Simulation summary

cubic In2O3, Mg dopant on an In site (Mg_In), charge 0, spin 1/2, on the In site with 6 O at a mean 2.19 Å, about C2 symmetry, nucleus: In with 6 O at 2.12 to 2.24 Å, 4.45 Å from the atom with the most spin, mean of 2 alike
functional: DD-PBE0 on HSE06 geometries
remark: a lower, rearranged state exists; the isotropic part lacks core polarization
¹¹⁵In isotropic hyperfine constant: -8.38 MHz
¹¹⁵In dipolar hyperfine coupling T (A∥ = A_iso + 2T): 0.18 MHz